DFT results

3C-SiC (F-43m), interstitial Cr, charge +1, 5 unpaired electrons, no free-carrier scattering
functional: r2SCAN + T-matrix and Boltzmann transport
remark: this method missed its lab check on dopants that give free carriers; the defect's scattering is probably a little low; leaves out scattering by the defect's spin or reorientation; may not be converged in the phonon mesh
300 K lattice thermal conductivity at a defect density of 1E17 cm-3: 503 W/(m K)
kL (300 K, defect conc. 1e18 cm⁻³): 490 W/(m K)
lattice thermal conductivity at room temperature for a defect concentration of 1 × 10¹⁹ cm⁻³: 402 W/(m K)
lattice thermal conductivity (LTC) with 1 × 10^20 defects/cm^3 at room temperature: 222 W/(m K)

orthorhombic Sb2Se3 (Pnma), In on Sb's site, on the 4c site with 5 Se neighbours at a mean 2.84 Å
functional: HSE06
remark: a charge may not be stable; a lower state may be missing
Ec − ε(0/2-): 0.20 eV

a-In–Ga–Zn–O with cation ratio In:Ga:Zn = 1:2:1, Zn atom (bonded to 3 O and 1 H; to 4 O without the defect; 1.77 Å from the defect) at interstitial H (charge -1; as H on metal; nearest metals Zn at 1.6 Å, Zn at 1.8 Å, Zn at 2.9 Å, In at 3.3 Å and Ga at 3.5 Å)
functional: r²SCAN
remark: such values missed their lab check; a learned potential made the glass; usually not the lowest form at this charge; includes a lasting rearrangement of the glass
⁶⁷Zn quadrupole coupling constant (C_Q): 20.0 MHz
η (EFG): 0.68

amorphous TiO2, reaction Ti-O + CH3OH → Ti-OCH3 + H-O of one molecule with one Ti-O bond, at one 1.96 Å bond picked as typical, with the attacked Ti bonded to 6 O, and the leaving O to 3 Ti at angles of 99° and 102° to the bond, in the product
functional: r2SCAN+rVV10
remark: a learned potential made the glass; other bonds change too; the attacked bond doesn't fully break
Ti–O distance for the scissile bond (attacked to departing atom): 2.26 angstrom
distance between the attacked Ti and the O of the molecule: 2.08 angstrom
O–H distance (O from the molecule, H the transferred atom): 3.52 angstrom
distance between the leaving O and the transferred H: 1.01 angstrom

Si(100)-(2×1) surface with one NH2 and one H per dimer (all NH2 on the same side of the dimer row), etch step (*Si)2(*SiH)Si(NH2) + HCl(g) → (*Si)2(*SiH)SiCl + NH3(g) (HCl replacing NH2), 1.18 nm² cell
functional: HSE06-D3(BJ)//r2SCAN+rVV10 with a ωB97M-V cluster correction
remark: r2SCAN+rVV10 missed its lab check on barriers; a higher saddle may lie on the way; the saddle covers only a later part of the step
ΔE‡ measured from the separated reactants: -0.49 eV

a-In–Ga–Zn–O with cation ratio In:Ga:Zn = 2:1:3, O atom (bonded to 1 In, 1 Ga and 2 Zn; 3.63 Å from the defect) at an O vacancy (charge 0; the missing O was bonded to 1 In and 3 Zn; nearest metals In at 1.4 Å, Zn at 1.9 Å, Zn at 2.0 Å, Zn at 2.2 Å and Zn at 3.2 Å)
functional: r²SCAN
remark: not checked against measurements; a learned potential made the glass; with the core hole its sign may differ
initial-state O 1s core-level binding energy shift relative to the O average in the defect-free film: 0.19 eV
initial-state O 1s core-level shift (CLS) from the same atom's binding energy in the pristine structure: 0.08 eV

bare NiSi(010), in the setting Pnma, whose b is the shortest axis, I atom (bonded to Ti, and to Ni of the surface; one of 2 alike) of intact adsorbed TiI4, coverage 0.89 per nm²
functional: r2SCAN ΔSCF on r2SCAN+rVV10 geometries
remark: not checked against measurements; the thin slab distorts; the surface is metastable, as it has a lower form; partly dissociated, with a bond stretched by over 18%; at best metastable, as a reacted form is lower
core-level I 3d5/2 binding-energy shift (relative to I bonded to Ti in gaseous titanium tetraiodide, after adding the adsorbate-free surface's work function): -2.35 eV
initial-state part of the I 3d5/2 shift (relative to I bonded to Ti in gaseous titanium tetraiodide, after adding the adsorbate-free surface's work function): -0.33 eV
final-state (screening) part of the I 3d5/2 shift (relative to I bonded to Ti in gaseous titanium tetraiodide, after adding the adsorbate-free surface's work function): -2.02 eV

pristine GaAs(110), Ti atom (in C6H18N3Ti; bonded to 3 N, and to As of the surface) of the adsorbed product of the step Ti(NMe2)4 → Ti(NMe2)3* + NMe2*, coverage 0.74 per nm²
functional: r2SCAN+rVV10
remark: the product may have lower forms
Ti-N bond length (min): 1.86 angstrom
max. Ti-N bond distance: 2.12 angstrom
Ti–As bond length to the surface: 2.58 angstrom
height above the topmost non-hydrogen atom of the adsorbate-free surface: 1.7 angstrom